First-principles data

Ge3N4(10-10) (P31c) on top of InP(110) (F-43m) by r2SCAN+rVV10 => interfacial work of separation 1.65 J/m^2, d_min (film–substrate) 1.72 Å, interface dipole -0.538 eV